Computed values

Compound & System & Functional & Remark & Result \\
\hline
initially bare Cu(110), then modified (added S: 8.4 per nm²) & recoil ejection of S from the surface, kick along the outward normal to the S atom, which has 4 S-Cu bonds to the surface and is outermost, 0.72 nm² cell at 0 K & RPBE on r2SCAN geometries & the same calculation in r2SCAN missed its lab check on differences between elements' cohesive energies & frozen-atom removal energy (to take neutral S far away with every atom frozen) 4.09 eV \\
bare Si0.5Ge0.5(100), with buckled dimers (p(2×2)) & recoil ejection of Ge from the surface, kick along the outward normal to the Ge atom, which has 3 Ge-Si bonds to the surface and lies 0.05 Å below the highest atom, 1.22 nm² cell at 0 K & HSE06 on r2SCAN geometries & not checked against measurements & frozen-atom removal energy (to take neutral Ge far away with every atom frozen) 5.92 eV \\
OH-bearing amorphous InGaZnO$_{4}$ in reconstructed form, with HCl added at 3.4 per nm² & recoil ejection of ZnCl from the surface, kick along the outward normal to the group ZnCl as a whole, which has 2 Zn-O bonds to the surface and whose Zn lies 1.08 Å below the highest atom, 1.16 nm² cell at 0 K & PBEsol on r2SCAN geometries & not checked against measurements; a learned potential made the glass & frozen-atom removal energy (to take neutral ZnCl far away with every atom frozen) 5.96 eV \\
TiN(100), initially bare, with N swapped for 2 O at 5.6 nm⁻² & recoil ejection of Ti from the surface, kick along the outward normal to the Ti atom, which has 1 Ti-N and 4 Ti-O bonds to the surface and is outermost, 0.71 nm² cell at 0 K & RPBE on r2SCAN geometries & not checked against measurements; the free atom's calculated spin isn't the real one's & frozen-atom removal energy (to take neutral Ti far away with every atom frozen) 14.07 eV \\
bare rutile-type SnO$_{2}$(110) & recoil ejection of O from the surface, kick 25° from the outward normal at a random open azimuth to the O atom, which has 2 O-Sn bonds to the surface and is outermost, 1.29 nm² cell at 0 K & PBEsol on r2SCAN geometries & not checked against measurements; not converged with the k-mesh & frozen-atom removal energy (to take neutral O far away with every atom frozen) 5.63 eV \\
bare anatase TiO2(101) & recoil ejection of O from the surface, kick along the outward normal to the O atom, which has 2 O-Ti bonds to the surface and is outermost, 1.16 nm² cell at 0 K & RPBE on r2SCAN geometries & not checked against measurements & frozen-atom removal energy (to take neutral O far away with every atom frozen) 8.06 eV \\
fluorinated monoclinic HfO2(001), with 7.6 bridging F per nm², then modified (O replaced by 2 F: 0.9 per nm²) & recoil ejection of HfF4 from the surface, kick along the outward normal to the group HfF4 as a whole with ligands that it shared with its neighbours, which has 3 Hf-O and 3 F-Hf bonds to the surface and whose Hf lies 1.70 Å below the highest atom, 1.06 nm² cell at 0 K & PBEsol on r2SCAN geometries & not checked against measurements & frozen-atom removal energy (to take neutral HfF4 far away with every atom frozen) 10.69 eV \\
HF-modified H:Si(100)-(2×1) (2.5 added HF/nm², originally one H per dimer atom) & recoil ejection of F from the surface, kick along the outward normal to the F atom, which has 1 F-Si bond to the surface and is outermost, 1.18 nm² cell at 0 K & PBEsol on r2SCAN geometries & the same calculation in r2SCAN missed its lab check on differences between elements' cohesive energies & frozen-atom removal energy (to take neutral F far away with every atom frozen) 6.94 eV \\